First-principles data

Q: What does PBEsol give for HfPd₂Ag (I4/mmm, tetragonal)?
A: The mean density of states in a window of roughly ±0.2 eV centred on EF is 0.356 states/eV per atom, the mean Fermi velocity ⟨vF⟩ is 5.654 10⁵ m/s, the VRH shear modulus G is 73.52 GPa, the aggregate Young's modulus Y (VRH) is 194.1 GPa, the elastic modulus C11 is 234.9 GPa and the elastic modulus C12 is 149.4 GPa.

Q: What does HSEsol give for La₆LuScO₂ (Fm3̄m, cubic)?
A: The mean density of states in a window of roughly ±0.2 eV centred on EF is 0.595 states/eV per atom.